Calculated properties

According to r²SCAN with HSE06 band edges, Ru incorporated on the Si sublattice in hafnon (HfO₄Si) (remark: a further charge may be stable) has a lower limit of the stable charge states of -4 e. According to RPBE on r²SCAN geometries, amorphous Cu₅₀Zr₅₀ with one Cu atom replaced by K (unweighted average over sites) (remark: not checked against measurements; a learned potential made the glass; some hops differ from the host atom's; only 1 site gave a value; sites were chosen for an easy hop of the host's atom) has a binding energy of the solute–V_Cu pair at neighbouring sites (positive = bound) of 0.03 eV. At the PW6B95-D3(BJ)//ωB97X-D3(BJ) level, the product complex of the gas-phase ligand exchange MoCp2Cl2 + BH3 → MoHCp2Cl + BH2Cl (total electron spin 0) (remark: not checked against measurements) shows an enthalpy relative to the separated reactants at 298 K of -114.0 kJ/mol. According to rev-vdW-DF2//r²SCAN+rVV10, SiMe3Cl adsorbed on fluorinated anatase TiO2(001), with 4.7 terminal F per nm² (coverage 0.78 per nm², reacted: split into SiC3H9 (on F) and Cl (on Ti), 1 Si-Cl bond opened) (remark: not checked against measurements; the real surface's reconstruction is left out; other products may be lower) has a reactive chemisorption energy, gas-phase reference (negative = exothermic) of -0.75 eV. At the DFT-r2SCAN level, a Ga atom (bonded to 4 O; 2.63 Å from the defect) at interstitial H (charge -1; as a hydroxyl; nearest metals Ga at 2.4 Å, Ga at 2.5 Å, Ga at 2.6 Å, Ga at 3.1 Å and Ga at 3.2 Å) in amorphous Ga-Zn-O with Ga:Zn = 5:1 (remark: such values missed their lab check; a learned potential made the glass; metals trap two of the electrons; includes a lasting rearrangement of the glass) shows a quadrupole interaction constant C_Q of the ⁷¹Ga nucleus of 18.3 MHz and an electric-field-gradient (EFG) asymmetry η of 0.36. At the RPBE level, Ti at the Ir(111)/TaN(0001) coincidence interface with Ta-terminated WC-type TaN (1 solute per 1.02 nm², 16:13 surface unit cell match, twist angle 13.9°, TaN strain 2.7% and 2.7%) (remark: the same calculation in r2SCAN missed its lab check; an idealized interface, with no sites tried inside the TaN; the conductor would break within itself first) shows a free-surface minus interface segregation energy per solute atom (Rice-Wang, negative = embrittling), with the solute on the TaN fracture surface of 2.27 eV. According to DD-RSH-CAM, Re incorporated on the Si sublattice in tetragonal O₄SiZr in I4₁/amd has a zero-phonon line (ZPL) for hole capture at q = 0 of 4.49 eV, a reorganisation energy λ for hole capture by a centre of charge 0 of 1.26 eV, an average phonon energy for hole capture in charge state 0 of 87 meV, a lower limit of the Huang-Rhys parameter for hole capture at q = 0 of 14.6, a classical activation energy for non-radiative capture of a hole by the defect with charge 0 of 2.06 eV and a luminescence band maximum for radiative capture of a hole by the defect with charge 0 of 3.22 eV. At the harmonic transition-state theory on RPBE//rev-vdW-DF2 level, the surface reaction SiH₃CH₃(ad) → SiH₂CH₃(ad) + H(ad) on the Si termination of C54-TiSi₂(111) in the presence of 5.9 preadsorbed I atoms per nm² (cell cross-section 1.36 nm^2) (remark: the surface itself rearranges; the layer has a lower arrangement that the search missed; the layer rearranges into a higher form than its reference, and a lower one may exist) shows a log10 of the reverse reaction rate per site in s⁻¹ at unit coverages and 300 °C of 9.7. According to DD-r²SCAN, interstitial N in 3C-SiC in F-43m (net spin 0 μB at charge +1 and 1 μB at charge 0) (remark: the spin is unsure; a lower electronic state was found; such values missed their lab check) has an E_rel (q = +1, from the q = 0 geometry) of 0.43 eV, a Huang–Rhys S of the final charge state +1 after a vertical transition at the geometry of charge state 0 of 5.3, a 1D effective phonon energy ħΩ, charge +1, +1/0 CCD of 76 meV, an E_rel (q = 0, from the q = +1 geometry) of 0.48 eV, a Huang–Rhys S of the final charge state 0 after a vertical transition at the geometry of charge state +1 of 5.6 and a 1D effective phonon energy ħΩ, charge 0, +1/0 CCD of 81 meV. According to DFT-PBEsol, randomly placed F atoms on Ni sites in Ni2Al3 in P-3m1 (6.0 per 100 lattice sites, or 15% of the Ni sites) (remark: many defects may have changed form on relaxing) has a root mean square deviation (RMSD) of atomic positions from the lattice sites of 0.31 Å and a largest principal strain against the perfect crystal at equal volume, in any cell, uncertain by up to 2 points of 0.5 %. At the harmonic transition-state theory on optB88-vdW//rev-vdW-DF2 level, the reaction SiH2I2* → SiHI2* + H* on Si-terminated PtSi(011) (axes b < a < c) precovered with 3.8 CH2CHCH2 per nm² (cell cross-section 1.58 nm^2) (remark: the same calculation in rev-vdW-DF2 missed its lab check on clean surfaces' barriers; the barrier may be too high, as the path starts above the reactants' lowest state; the layer rearranges into a higher form than its reference, and a lower one may exist) shows a 200 °C forward rate constant, log10(k/s⁻¹) of 3.1, a 300 °C forward rate constant, log10(k/s⁻¹) of 4.8, a 400 °C forward rate constant, log10(k/s⁻¹) of 5.9, a log10 of the reverse reaction rate per site in s⁻¹ at unit coverages and 300 °C of -1.8 and a log10(reaction probability per collision from the gas) at 300 °C, site blocking by the layer ignored of -6.3. At the DD-RSH-CAM + a hydrogenic model with r²SCAN's band mass level, interstitial Na in cubic Al₄AsSb₃ in P-43m (atomically ordered alloy) (remark: a lower state may be missing; spin-orbit coupling matters here, and is left out; this method missed its lab check) shows a charge-state transition level (+/0) referenced to the VBM of 1.45 eV and a charge-state transition level (+/0) under the CBM of 0.02 eV. According to DFT-r2SCAN, an O atom (bonded to 4 Zn; 3.07 Å from the defect) at an O vacancy holding two H (charge +2; as one H on metal and a hydroxyl; the missing O was bonded to 2 In and 2 Zn; nearest metals In at 2.1 Å, In at 2.2 Å, Zn at 2.6 Å, Zn at 3.1 Å and Zn at 3.2 Å) in amorphous In-Ga-Zn-O (In:Ga:Zn = 2:1:3) (remark: such values missed their lab check; a learned potential made the glass) has a ¹⁷O quadrupole coupling constant (C_Q) of 2.18 MHz and an electric-field-gradient (EFG) asymmetry η of 0.81. At the RPBE//rev-vdW-DF2 level, dissociation of adsorbed CH₃CHCH into CH₃CCH* and H* on Al-terminated NiAl(100) (remark: not checked against measurements) shows a surface reaction energy ΔE, each adsorbate in its own cell of -0.32 eV. At the PBEsol + harmonic transition-state theory on rescaled r²SCAN geometries and vibrations level, one additional C atom incorporated in an amorphous TiSi matrix (without quantum tunnelling, averaged across cells) (remark: not checked against measurements; a site's energy may be too low, if the glass itself settled; a most stable site has a host atom moved to another place, and a lower one may have been missed; for H in metallic glasses such barriers are mostly above the measured ones; a learned potential made the glass; may be off by several orders of magnitude) shows a diffusion coefficient at 25 °C as log₁₀(D/(m²/s)) of -44.1, a diffusion coefficient at 100 °C as log₁₀(D/(m²/s)) of -36.6 and a diffusion coefficient at 400 °C as log₁₀(D/(m²/s)) of -23.2. At the r²SCAN+rVV10 level, ZrCl₄ on Si(111) whose top Si atoms each carry one OH (associative (non-dissociative) adsorption at 0.87 nm⁻²) (remark: an idealized termination; at best metastable, as a reacted form is lower in r2SCAN+rVV10) shows a closest bonding distance of adsorbate Zr to surface O of 2.23 Å, a minimum H-bond length, surface O-H···Cl (H···acceptor distance) of 2.13 Å and a largest Zr-Cl bond length change upon adsorption of 0.173 Å. According to a mean-field microkinetic model on optB88-vdW//rev-vdW-DF2 (worse than guessing on published processes), thermal ALD of Co on Co(0001) using CoH(PF₃)₄ and CH₃CH(CH₃)OH (doses: 10 Pa for 2 s then 100 Pa for 10 s, with 5 s purges) (remark: this model missed its lab check; saturation is unsure, as dense layers rebuild the surface; unlimited, CVD-like growth from an endless supply of gas, with solid Co2P favoured) has a net number of Co atoms deposited per unit area per cycle at 100 °C of 3.0 atoms/nm². At the r²SCAN-D4//ωB97X-D3(BJ) level, the reactant complex of the gas-phase abstraction MoH2(EtCp)2 + CH3 → MoH2(cyclo[C(CHCH3)CHCHCHCH])(EtCp) + CH4 (S = 1/2) (remark: not checked against measurements) shows an enthalpy relative to the separated reactants at 298 K of -3.0 kJ/mol. At the DFT-r2SCAN level, Sn diffusion along the Σ11 (113)[1-10] symmetric tilt grain boundary in fcc Rh (remark: this method missed its lab check) shows an E(substitutional Sn) − E(most stable Sn state there) of 0.00 eV and an energy of the Sn_Rh–V_Rh pair relative to the most stable Sn state there of 1.01 eV. At the PBE0-D3(BJ)//ωB97X-D3(BJ) level, the gas-phase dissociative ionization e⁻ + Hf(EtCp)(NMe2)3 → Hf(EtCp)(NMe2)2 + NMe2⁺ (rearranged) + 2 e⁻ (remark: not checked against measurements) shows a thermodynamic threshold (T = 0 K) of 9.59 eV. According to r²SCAN with HSE06 band edges, S incorporated on the N sublattice in orthorhombic CN₄Si₂ in Aea2 (at the 8b Wyckoff position with 1 C nearest neighbours, average distance 1.21 Å) (remark: the host's gap may be too narrow; this method missed its lab check) has a charge-state transition level (0/-) referenced to the VBM of 3.26 eV and a charge-state transition level (0/-) under the CBM of 2.51 eV. According to DFT-r2SCAN, a Zn atom (bonded to 4 O; 2.73 Å from the defect) at an O vacancy holding two H (charge 0; as two H on metals; the missing O was bonded to 4 Zn; nearest metals Zn at 1.7 Å, Zn at 2.0 Å, Zn at 2.5 Å, Zn at 3.1 Å and Zn at 3.4 Å) in amorphous In-Zn oxide (In:Zn = 1:3) (remark: such values missed their lab check; a learned potential made the glass; includes a lasting rearrangement of the glass) has a zinc-67 quadrupolar coupling C_Q of -18.9 MHz and an electric-field-gradient (EFG) asymmetry η of 0.72. At the rev-vdW-DF2//r²SCAN+rVV10 level, the reaction Y* + 3 F* + Si(CH3)3(OCH3)(g) → Y vacancy + YF2(OCH3)(g) + SiF(CH3)3(g) at a top Y atom (originally bonded to 3 O and 3 F) on fluorinated (111) surface of cubic bixbyite Y₂O₃, 3.1 F atoms/nm² (1.94 nm^2 surface supercell) (remark: r2SCAN+rVV10 missed its lab check on which materials etch) shows an overall reaction energy per removed atom of 7.90 eV. According to HSE06 on r²SCAN geometries, an O atom (bonded to 2 Ga and 1 Zn; 3.50 Å from the defect) at an O vacancy holding one H (charge -1; as H on metal; the missing O was bonded to 3 Ga and 1 Zn; nearest metals Ga at 1.5 Å, Ga at 1.8 Å, Zn at 2.2 Å, Ga at 2.4 Å and Zn at 3.4 Å) in amorphous In-Ga-Zn oxide (In:Ga:Zn = 1:4:1) (remark: such values missed their lab check; a learned potential made the glass; it may ionize in a larger cell; metals trap two of the electrons, and in HSE06 such forms are almost never as stable as charge +1) has a ¹⁷O quadrupole coupling constant (C_Q) of -5.21 MHz. At the rev-vdW-DF2 level, the band of the rock of CH3 bonded to Si (mixed with the wag of SiH2 bonded to C and Si; 2 modes per cell) at the reacting site after the step SiH3CH3(g) → SiH2CH3* + H* (at the two atoms of one dimer (bare Si and bare Si)) on clean Si₀.₂₅Ge₀.₇₅(001)-(2×1) surface (supercell cross-section 2.5 nm²) (remark: not checked against measurements; the product may have lower forms) shows an IIR per cell (E ⊥ surface) of 87 km/mol. According to r²SCAN with HSE06 band edges, Ce incorporated on the Mg sublattice in normal spinel Al₂MgO₄ (remark: such peaks were too low in GaN; not checked against measurements) has an emission maximum assuming radiative electron capture by a center of charge +2 of 3.23 eV. According to HISS + one-dimensional multiphonon theory with HSE06 coupling, Mg incorporated on the Zn sublattice complexed with a Zn vacancy in monoclinic GaInO₄Zn in P2/m (ordered-cation model, N↑ − N↓ equivalent to 1 μB at q = -1 and 0 μB at q = -2) (remark: one charge is never the lowest (negative U); the carrier changes its orbital on the way; from an extrapolated curve; near or past the s-wave limit, so it only shows fast capture; such values missed their lab check badly, and real capture can be far faster) has a direct multiphonon-emission cross section for valence-band hole capture at 300 K, q = -2 of 5.1e-13 cm². At the DFT-HSE06 level, interstitial Fe in zinc-blende ZnSe in F-43m (charge +1, 3 unpaired electrons) shows an on-site IFC of Fe (softest axis) of 2.6 eV/Å², an intermediate principal value of the onsite force-constant tensor Φii of the iron atom of 2.6 eV/Å² and an on-site force constant of Fe along the stiffest direction of 3.6 eV/Å². At the RPBE//rev-vdW-DF2 level, the reaction Si₂Cl₆* → 2 SiCl₃* on Si-terminated CoSi₂(111) precovered with 5.4 CH₂CHCH₂ per nm² (cell cross-section 1.12 nm^2) (remark: the surface itself rearranges; no saddle, and the path may rise further) shows a barrier along the proposed path, relative to the gas-phase reactant of 2.98 eV. According to DFT-r2SCAN, H diffusion along the coincidence interface of Ru(0001) with Ta-terminated WC-type TaN(0001) (periodic interface cell with 16:13 surface cells, 13.9° between the lattices, TaN strain 2.2% × 2.2%) (remark: this method missed its lab check; an idealized interface) has an energy barrier for interstitial hydrogen migration parallel to [2-1-10] of 0.87 eV and an energy barrier for interstitial hydrogen migration parallel to [01-10] of 0.87 eV. At the ωB97M-V/SMD//B3LYP-D4 level, the rupture of the Zr–O linkage of ZrF₃–OSi(OH)₃ (a molecular model of zirconium silicate) on reaction with H₃PO₄ in water (pathway with the entering group first bound to the metal, at 1 M etchant with 3 more explicit waters) (remark: this method missed its lab check; the change with temperature is unreliable; the metal has fewer neighbors than in many solids, so may react far more easily than its film; the metal may hold too few waters; ωB97M-V's barriers on metals are below measured ones; forms with a further bridge, which can be much lower, were left out) shows a Gibbs free energy barrier at 80 °C (largest rise from the reactants or any preceding minimum) of 26.6 kJ/mol, a log10 of the pseudo-first-order Eyring rate constant per bond in s⁻¹ at 80 °C and 1 mol/L etchant of 8.9, a Gibbs free energy barrier at 160 °C (largest rise from the reactants or any preceding minimum) of 27.5 kJ/mol and a log10 of the pseudo-first-order Eyring rate constant per bond in s⁻¹ at 160 °C and 1 mol/L etchant of 9.6. At the PBEsol on rescaled r²SCAN geometries level, one additional S atom incorporated in an amorphous TaN matrix (not ZPE-corrected, mean across cells) (remark: not checked against measurements; the glass itself settled at a saddle, which makes this unsure; one hop may have a higher saddle; leaves out a cell with no converged saddle; for H in metallic glasses such barriers are mostly above the measured ones; a learned potential made the glass) shows a permeation activation energy (per atom, referenced to gas-phase triplet S₂) of 2.17 eV.